Simulation summary

When oxygen outdiffusion at the ruthenium (10-11) surface (least tightly bound of 10 adsorbed O per cell (15.1 per nm²), returning to its most stable surface site from its most stable site up to 2.15 Å below, with the others kept on the surface) is calculated with r2SCAN+rVV10 + harmonic transition-state theory on rescaled rev-vdW-DF2 geometries and vibrations (remark: not checked against measurements; a lower route may have been missed; the highest saddle may be that of a move along the surface), the log₁₀ rate constant (s⁻¹) at 200 °C is -1.0, the log₁₀ rate constant (s⁻¹) at 300 °C is 1.5 and the log₁₀ rate constant (s⁻¹) at 400 °C is 3.3. When the reaction Si-O + HCl → Si-Cl + H-O of one molecule with one Si-O bond in amorphous SiO2 structure of typical density obtained via bond-switching moves (for one representative 1.61 Å Si–O bond, attacked Si coordinated by 4 O, leaving O by 2 Si, Si–O–Si angle 146°) is calculated with transition-state theory on r2SCAN+rVV10 (remark: not checked against measurements; the glass is a bond-switching model; may be several orders of magnitude too high; the attacked bond doesn't fully break; no tunnelling or back reaction), the log10 rate coefficient (s⁻¹, molecule already at the bond, 25 °C) is -6.2 and the log₁₀ of the pseudo-first-order rate constant per bond in s⁻¹, in equilibrium with gas at 1 bar and 25 °C is -26.3. When near-surface outward diffusion of atomic H in the Al-terminated NiAl(100) slab (1.5 H atoms/nm², from the most stable subsurface site within 2.15 Å of the surface to the most stable surface site, tunneling neglected) is calculated with BEEF-vdW + harmonic transition-state theory on rescaled rev-vdW-DF2 geometries and vibrations (remark: not checked against measurements), the log₁₀ rate constant (s⁻¹) at 200 °C is 12.2, the log₁₀ rate constant (s⁻¹) at 300 °C is 12.4 and the log₁₀ rate constant (s⁻¹) at 400 °C is 12.5. When S in-diffusion at Si/Ti-terminated Ti5Si3(0001) (2.1 S atoms/nm², from the lowest-energy site within 2.15 Å below the surface to the lowest-energy site at a depth of 2.15–4.3 Å) is calculated with rev-vdW-DF2 + harmonic transition-state theory (remark: not checked against measurements), the log₁₀ rate constant (s⁻¹) at 200 °C is -25.1, the log₁₀ rate constant (s⁻¹) at 300 °C is -18.5 and the log₁₀ rate constant (s⁻¹) at 400 °C is -13.8. When out-diffusion of N at Si-terminated C49-TiSi2(021) (axes a < c < b, 1.2 N atoms/nm², from its most stable site 2.37 to 4.73 Å deep to that up to 2.37 Å deep) is calculated with BEEF-vdW + harmonic transition-state theory on rescaled rev-vdW-DF2 geometries and vibrations (remark: not checked against measurements; the real surface would probably be partly covered by its own adatoms), the log₁₀ rate constant (s⁻¹) at 200 °C is 2.2, the log₁₀ rate constant (s⁻¹) at 300 °C is 4.1 and the log₁₀ rate constant (s⁻¹) at 400 °C is 5.4. We ran BEEF-vdW + harmonic transition-state theory on rescaled rev-vdW-DF2 geometries and vibrations on outward diffusion of N at the Si/Ti-terminated TiSi(210) surface (axes b < c < a, 1.0 N atoms/nm², from its most stable site 2.15 to 4.3 Å deep to that up to 2.15 Å deep) (remark: not checked against measurements) and found that its log₁₀ rate constant (s⁻¹) at 200 °C is 4.5, its log₁₀ rate constant (s⁻¹) at 300 °C is 5.9 and its log₁₀ rate constant (s⁻¹) at 400 °C is 7.0. When outward diffusion of O at the TiN(100) surface (least tightly bound of 4 adsorbed O per cell (5.6 per nm²), returning to its most stable surface site from its most stable site up to 2.15 Å below, with the others kept on the surface) is calculated with rev-vdW-DF2 + harmonic transition-state theory (remark: not checked against measurements; a host atom moved far off its site; a lower route may have been missed), the log₁₀ rate constant (s⁻¹) at 200 °C is 9.5, the log₁₀ rate constant (s⁻¹) at 300 °C is 10.1 and the log₁₀ rate constant (s⁻¹) at 400 °C is 10.5. When hydrogen outdiffusion at the molybdenum (111) surface (H overlayer of 15.5 nm⁻² (8/cell), least-bound adatom moving from its lowest-energy site at 2.15–4.3 Å depth to its lowest-energy site at ≤ 2.15 Å, the rest remaining on the surface, no tunnelling correction) is calculated with rev-vdW-DF2 + harmonic transition-state theory (remark: not checked against measurements; the saddle leads to a state with another adatom moved), the log₁₀ rate constant (s⁻¹) at 200 °C is 10.9, the log₁₀ rate constant (s⁻¹) at 300 °C is 11.4 and the log₁₀ rate constant (s⁻¹) at 400 °C is 11.7.